First-principles data

product complex of the gas-phase ligand exchange SiH3N(CH3)2 + Zn(C2H5)2 → SiH2(CH2CH3)(N(CH3)2) + ZnH(C2H5), in the singlet electronic state / r²SCAN-D4//ωB97X-D3(BJ) (remark: not checked against measurements) / enthalpy change from the free reactants at 298 K: -71.9 kJ mol⁻¹